Calculated properties

At the r²SCAN level, NaNdO2 in I41/amd shows a ρ_calc of 5.36 g cm⁻³ and a decomposition energy ΔE_d (compound minus competing phases) of -96 meV/atom.
According to HSE, ZnGa2SnAs4 in I-42m, no. 121 has a calculated minimum direct band gap of 1.03 eV and a calculated energy gap including spin-orbit interaction of 0.92 eV.
According to r²SCAN, a (1 0 -1) slab of Zr2TaC2 in C2/c, no. 15 has a r2SCAN-calculated oxygen adsorption energy ΔE_O of -3.383 eV.
According to r2SCAN+rVV10, Pr4RuHg in F-43m, no. 216 has a ρ_calc of 8.47 g cm⁻³, a decomposition energy ΔE_d (compound minus competing phases) of -19 meV/atom and a D(E_F) of 0.85 per eV per atom.
At the r²SCAN level, PbCuPdSe3 in P212121, no. 19 shows a bulk modulus of 48 GPa.
At the HSE level, Mg15HgB144N16 in R3m, no. 160 shows a calculated energy gap including spin-orbit interaction of 2.08 eV.
According to r²SCAN, LuCoB4 in Pbam, no. 55 has a bulk modulus of 226 GPa.
According to HSE06, as a correction to r2SCAN+rVV10, a (0 1 0) slab of Na2TiP2 in Ibam, no. 72 (atoms: as cut, against: CdTe) has a HSE06-calculated ionization energy (IE) of 3.33 eV and an electron affinity χ calculated with HSE06 of 2.43 eV.
According to r2SCAN+U, Ca8La8NiCo7Nb8O48 in P1, no. 1 has an E_form of -3.0 eV/atom.
At the r²SCAN level, Cu2MgSiSeS3 in Cm, no. 8 shows a total magnetic moment per atom of 0.0 μ_B/atom.
In experiments on Pb5O4(SO4) (P21/c), the formation enthalpy is -1814 kJ/mol. At the HSE level, tetrabasic lead sulfate (Pb5O4(SO4)) shows an E_form of -1.3 eV/atom.
At the an optimally tuned hybrid (PBE-based, with a spin-orbit correction) level, SrP3 in C2/m shows a calculated lowest direct band gap minus fundamental band gap from the optimally tuned hybrid of 0.00 eV.